Simulation summary

r2SCAN+U gives FePdF5 (C2/m) a density ρ of 3.99 g/cm^3 and a formation energy with respect to competing phases of 68 meV/atom. r2SCAN gives O4 Pd1 U1 (P-1, No. 2) (non-spin-polarized) a density ρ of 7.87 g/cm^3 and a cohesive energy of 5.78 eV/atom. PBE gives RbAcS2 (R-3m) a density ρ of 4.69 g/cm^3, a formation energy with respect to competing phases of -136 meV/atom and a cohesive energy of 4.54 eV/atom. r2SCAN gives Cr1 K2 O3 (Cmcm, No. 63) a density ρ of 2.76 g/cm^3 and a cohesive energy of 4.30 eV/atom. r2SCAN+rVV10 predicts that Br4 Cl1 P1 (P-43m, No. 215) has a density ρ of 3.17 g/cm^3, a formation energy with respect to competing phases of 22 meV/atom and a cohesive energy of 2.22 eV/atom. r2SCAN gives O3 Pt1 Ra1 (P6$_{3}$mc, No. 186) a density ρ of 9.50 g/cm^3, a formation energy with respect to competing phases of -90 meV/atom and a cohesive energy of 4.80 eV/atom. Experimentally, POBr3 (phase not stated) has a density of 3.342 g/cm³ (194 K). r2SCAN+D4 predicts that phosphorus oxybromide (Pnma, No. 62) has a density ρ of 3.39 g/cm^3 and a formation energy with respect to competing phases of 1 meV/atom. r2SCAN predicts that Bi1 Fe1 K1 O6 Os1 (R3, No. 146) has a density ρ of 7.81 g/cm^3.